compound	symmetry	functional	remark	result
monoclinic BiVO$_4$(010) grown on Y$_3$TaO$_7$(010)	-	r2SCAN+rVV10	-	work of separation 1.23 J/m²; shortest distance across 2.05 Å; interface dipole 0.100 eV
CuAl$_2$(211) grown on LaP(100)	-	r2SCAN+rVV10	-	shortest distance across 2.34 Å; interface dipole 0.707 eV
TaSb$_2$(10$\bar{1}$) grown on LiTl(110)	-	r2SCAN+rVV10	-	work of separation 1.05 J/m²; shortest distance across 2.66 Å; contact potential 1.28 eV
R-3m TlBiS2(0001) on R-3m Sb2Te2Se(0001)	-	r2SCAN+rVV10	-	work of separation 0.257 J/m²; shortest distance across 3.58 Å; interface dipole -0.00844 eV
MnGe2	I4/mcm	DFT-r2SCAN	-	volume 15.2 Å³/atom
a-Hf$_{0.8}$Zr$_{0.2}$O$_2$/4H-SiC interface	-	DFT-r2SCAN	a learned potential made the glass	insulator density 8.29 g/cm³; insulator's optical permittivity 4.25
Dy on top of SiGe(110)	-	r2SCAN with HSE06 band edges	4f levels left out	electron barrier 0.728 eV; hole barrier 0.307 eV
Ag(100) grown on Cu$_2$ZnSnSe$_4$(100)	-	r2SCAN+rVV10	this method failed a lab check: work of separation	work of separation 1.21 J/m²
P-3m1 BaMg2Bi2(0001) on I4/mmm Ba2SnO4(001)	-	r2SCAN+rVV10	-	work of separation 0.991 J/m²; shortest distance across 1.96 Å; interface dipole 2.54 eV
OsAs$_2$(010) grown on ZnCN$_2$(110), coincidence cell 2	-	r2SCAN+rVV10	-	work of separation 0.559 J/m²; shortest distance across 1.98 Å; interface dipole -0.544 eV
bcc W(110) grown on AlGaAs$_2$(100) [zincblende (110)], coincidence cell 2	-	r2SCAN+rVV10	this method failed a lab check: work of separation	work of separation 2.91 J/m²
interface between Au(111) and BaO-terminated BaSnO$_3$(001)	-	r2SCAN+rVV10 with HSE06 band edges	-	electron barrier 1.06 eV
ML TiS$_3$ contacted by Os(0001)	-	r2SCAN+rVV10 with HSE06 band edges	the sheet didn't stay whole; this method failed a lab check: a barrier's change between two contacts, against spectra	electron barrier 0.0763 eV; hole barrier 1.04 eV
vertical Mo$_{0.25}$W$_{0.75}$Te$_2$/SnS heterostructure of monolayers	-	r2SCAN+rVV10 with HSE06 band edges	this method failed a lab check: barrier for holes	hole barrier from the lower sheet into the upper -0.255 eV
Ge/Hg$_{0.3125}$Mg$_{0.6875}$S heterojunction (substrate: Ge(110))	-	HSE06 + SOC	-	hole barrier from the first layer into the second 2.11 eV; calculated first layer's gap 0.716 eV; calculated second layer's gap 2.59 eV
Zr on top of InAlAs$_2$(110)	-	r2SCAN with HSE06 band edges	this method failed a lab check: a barrier's change between two contacts on one III–V crystal; this method failed a lab check: a barrier's change between two nitrides or other such compounds on Si or Ge	electron barrier 0.355 eV; hole barrier 1.01 eV